{"formula": "La3LuO6", "sg": "Cm", "xc": "MACE-MPA-0 (machine-learned potential)", "E_f [eV per atom]": -3.61}
{"formula": "(001)-oriented CrB-type calcium monosilicide surface", "case": "9.7 Å slab", "xc": "DFT (PBEsol)", "work function [eV]": 3.44}